Q: What does ωB97M-V//ωB97X-D3(BJ) give for gaseous ZrCl4(NCMe) (name: (acetonitrile)tetrachlorozirconium)?
A: The Zr 4d share of the extra electron's orbital in the rearranged anion is 29 %, the N 2p share of the extra electron's orbital in the rearranged anion is 28 %, the C 2p share of the extra electron's orbital in the rearranged anion is 17 %, the Cl 3p share of the extra electron's orbital in the rearranged anion is 13 %, the share of the extra electron's orbital in the rearranged anion that lies outside the free atoms' occupied shells is 7 % and the root-mean-square radius of the extra electron's orbital in the rearranged anion is 2.0 Å.